When CuZr$_2$Sc$_2$ [#139] is calculated with revTPSS (remark: doubtful: it includes the strain energy of another functional's geometry), the formation energy is -0.1 eV per atom.
We ran DFT-r2SCAN on GaAl2NP2 [Imm2] (at 1.5 GPa) and found that its lowest optical phonon at the zone centre (negative if imaginary) is 145.9 cm⁻¹, its mean lattice thermal conductivity at 300 K is 29.33 W/(m K) and its mean lattice thermal conductivity at 300 K with a single isotope of each element is 29.92 W/(m K).
We ran DFT-HSE06 on PbLa2TiO6 [R-3] and found that its theoretical band gap is 3.2 eV.
When Sn$_2$PbSe$_3$ [#71] is calculated with DFT-PBEsol, the volume is 27 Å³ per atom.
We ran r2SCAN+SOC on PtPdRhZr [#47] and found that its density of states within about 0.2 eV of the Fermi level is 0.743 states/eV per atom and its mean Fermi velocity is 3.350 10⁵ m/s.
When In$_3$CdRh$_2$ [#69] is calculated with DFT-r2SCAN, the lowest optical phonon at the zone centre (negative if imaginary) is 33.17 cm⁻¹.
We ran DFT-HSE06 on ordered Sc$_{0.25}$Al$_{0.75}$N [#156] (under biaxial strain of -2% in the (0001) plane) and found that its theoretical band gap is 4.1 eV.
We ran DFT-r2SCAN on CdMoN2 [P63mc] and found that its formation energy is -0.2 eV per atom.
When MoWTaSi$_6$ [#42] is calculated with DFT-PBEsol, the bulk modulus is 213 GPa.
We ran DFT-HSE06 on BaHOI [#186] (at 1.5 gigapascals) and found that its theoretical smallest direct gap is 5.095 eV.
When rock-salt scandium monophosphide is calculated with DFT-HSE06, the highest zone-centre vibration of the computed cell is 326.7 cm⁻¹.
We ran DFT-r2SCAN on CaLa2PtO [P4/mmm] and found that its resistivity times mean free path, ρλ (along c) is 11.36 10⁻¹⁶ Ω m².